Computed values

formula	functional	remark	thermochemical threshold at 0 K [eV]
gas-phase ion-pair formation e⁻ + SiEt(NMe2) → SiEt⁻ + NMe2⁺ (rearranged) + e⁻	CCSD(T)//ωB97X-D3(BJ)	not checked against measurements	8.89
gas-phase dissociative ionization e⁻ + YEt2(OH) → YEt2⁺ + OH + 2 e⁻	r2SCAN-D4//ωB97X-D3(BJ)	not checked against measurements	10.46